First-principles data

Calculations on a Si atom (bonded to O and 3 C) of intact adsorbed SiMe3(OH) on bare Si(100), with buckled dimers (p(2×2)) (coverage 0.85 per nm²) with HSE06 ΔSCF on r2SCAN+rVV10 geometries (remark: its lab check passed, but had no case like this; at best metastable, as a reacted form is lower) yield a binding energy E_b of the silicon 2p3/2 level with respect to the vacuum level of the surface without adsorbates (calibrated to one measured line) of 107.10 eV and a ΔE_B(Si 2p3/2) relative to the substrate line of 2.81 eV.
With HSE06 ΔSCF on r2SCAN+rVV10 geometries, we obtain for a surface Si atom (bonded to 3 O, and to O of the adsorbate; 1.6 Å below the adsorbate-free surface's top heavy atom) beside reacted Hf(OMe)4 (split into C3H9HfO3 (on O and Si) and CH3O (on Si)) on dried amorphous SiO2 substrate with exposed, strained silicon sites and 1.4 × 10¹⁴ free OH groups per cm² (coverage 0.69 per nm²) (remark: its lab check passed, but had no case like this; one small patch, and a learned potential made the glass; the surface is metastable, as it has a lower form; other products may be lower) a binding energy E_b of the silicon 2p3/2 level with respect to the vacuum level of the surface without adsorbates (calibrated to one measured line) of 109.75 eV and a ΔE_B(Si 2p3/2) relative to the substrate line of 0.90 eV.